DFT results

Crystal	Symmetry	Method	Electron mass within layers [m_e]	Electron density of states mass [m_e]	Effective density of conduction states at 300 K [per cm³]	Distance to the next conduction band [eV]	Hole mass [m_e]	Hole mass within layers [m_e]
InSnBr2F	P21/m, monoclinic	r²SCAN+rVV10	0.37	0.66	1.4e+19	0.00	0.64	0.44
C17H11LaO11	P-1	r²SCAN+rVV10	14	8.2	5.9e+20	0.01	14	12